Q: What does RPBE//rev-vdW-DF2 give for the surface reaction PF3_ads → PF2_ads + F_ads on single-crystal Ru(0001) (remark: not checked against measurements)?
A: The ΔE of reaction with adsorbates at infinite separation is 0.13 eV.

Q: What does rev-vdW-DF2 give for the reaction C2H2* + O* → CHC* + OH* on Mo(110) (remark: not checked against measurements)?
A: The ΔE of reaction with adsorbates at infinite separation is 1.08 eV.